PBEsol on r2SCAN geometries gives Sn migration by the vacancy mechanism in Ni2Al3 in P-3m1 (on Al's site, paired with a vacancy of Al) (remark: not checked against measurements; the host rearranges differently round the pair and the lone vacancy; in the lowest pair an atom of Ni has filled the Al vacancy and left its own site empty) an E_b(solute–vacancy), with E_b > 0 for attraction of 0.69 eV.